DFT results

When monoclinic TaVO$_{4}$ in #14 is calculated with PET-OMat-S (machine-learned potential), the arithmetic mean of the Voigt and Reuss shear moduli is 98.22 GPa, the Young's modulus (Voigt–Reuss–Hill average) is 254.0 GPa, the Poisson's ratio ν$_{H}$ in the Hill approximation is 0.293, the polycrystalline longitudinal sound velocity is 6.886 km s⁻¹, the S-wave velocity of the polycrystalline material is 3.727 km s⁻¹ and the Debye characteristic temperature from elastic data is 547.3 K.